Computed values

With vdW-DF-cx, we obtain for Li2BaTa2O7 [I4/mmm] (-1.5% uniaxial strain along [110]) a hole effective mass mh* harmonically averaged over directions of 1.341 m0.

With GGA-PBE, we obtain for MoReS6 [P4/m, no. 83] (at 8 GPa) a volume of 20 Å^3/atom.

With r²SCAN, we obtain for Si [C2/m, no. 12] a calculated direct band gap of 0.720 eV. As measured, Si (diamond, Fd-3m) has a smallest direct gap of 3.4 eV (approximate).

Calculations on InGa7Se4S4 [Cm, no. 8] with PET-OMAD-S+D3(BJ) (machine-learned potential) yield a GH of 21.95 GPa and a polycrystalline Young's modulus (Hill) of 55.44 GPa.